DFT results

We ran WC on Si replacing N (site 1 of 4) in HfTi5N4O6 (space group Cm, no. 8) (1 in 12) and found that its total spin moment per cell is 1 Bohr magnetons and its maximum site-projected spin moment is 0.436 Bohr magnetons.
We ran HSE06 on the CrAl2 (001) surface (space group I4_1/amd, no. 141) (17.3 Å film) (remark: doubtful: it includes the strain energy of another functional's geometry) and found that its surface energy is 1.2 J m-2.
When Y2Cr2C3 (space group C2/m, no. 12) is calculated with r2SCAN, the formation energy is -0.4 eV atom⁻¹.
When Ge substituting for O (site 1 of 3) in Ta2O5 (space group Cmmm) (1 in 20) is calculated with HSE06, the calculated widest band gap in the vicinity of the Fermi level is 2.076 eV and the calculated energy of the lowest unoccupied state relative to the highest occupied state is 0.000 eV. Measurements on undoped Ta2O5 (phase not stated) find a band gap of 3.9 eV.
When the (11-20) surface of BaCuSb (space group P63/mmc) (6.8 Å film) is calculated with N12 (remark: doubtful: it includes the strain energy of another functional's geometry), the surface energy is 0.6 J m-2.
We ran HSE06 on Co replacing Mg in chalcopyrite magnesium silicon phosphide (1 in 16) and found that its length of lattice vector a is 5.690 Å, its lattice constant c is 10.22 Å, its average distance from the impurity site to the 4 nearest atoms is 2.409 Å and its change in average atomic volume is -0.591 %.
We ran HSE06+D3 on SnZrBr6 (space group C2/m, no. 12) (remark: doubtful) and found that its orientationally averaged effective hole mass (harmonic average) is 0.417 m_0.
We ran OFR2 on Pt substituting for Ni (site 1 of 3) in Ca2Ni3P4 (space group P-4m2) (1 in 12) and found that its N(E) within ~0.4 eV of E_F is 0.496 states/eV per atom.
When SrWGaO5 (space group C2/c, no. 15) is calculated with HSE06, the N(E) within ~0.4 eV of E_F is 0.205 states/eV per atom.
When BaRuP (space group P4/nmm, no. 129) is calculated with PBEsol+DMFT, the maximum dynamically screened moment of a d shell in the paramagnetic state is 0.043 Bohr magnetons, the maximum short-time (τ = 0) d-shell moment is 1.425 Bohr magnetons and the effective mass enhancement is 1.042.
We ran r2SCAN on GeSi8C (space group Imm2, no. 44) and found that its length of lattice vector a is 3.703 Å, its lattice parameter b is 3.709 Å and its lattice constant c is 26.39 Å.
We ran HSE06 on Si substituting for Sb (next to 4 Ga) in Ga3AlPSb3 (space group Amm2) (1 in 12) and found that its calculated widest band gap in the vicinity of the Fermi level is 0.621 eV and its calculated energy of the lowest unoccupied state relative to the highest occupied state is 0.000 eV.
We ran PET-OMAD-S (machine-learned potential) on RhPt8Pd2 (space group C2/m, no. 12) and found that its bulk modulus B_0 is 261 GPa.
We ran MACE-MPA-0 (machine-learned potential) on the (11-20) surface of GaAl3As3Sb (space group P3m1) (4.1 Å film) and found that its surface energy is 0.5 J m-2.
We ran EAM (force field) on the TiNiCu2 (100) surface (space group P4/nmm, no. 129) (9.2 Å film) and found that its surface energy is 1.8 J m-2.
When YScSb2 (space group Pmmn, no. 59) is calculated with PBEsol, the N(E) within ~0.2 eV of E_F is 0.158 states/eV per atom, the modulus of rigidity (Hill average) is 36.98 GPa, the VRH Young's modulus is 94.03 GPa, the Poisson's ratio (Hill) is 0.271, the polycrystalline P-wave velocity is 4.468 km s⁻¹ and the polycrystalline transverse sound velocity is 2.503 km s⁻¹.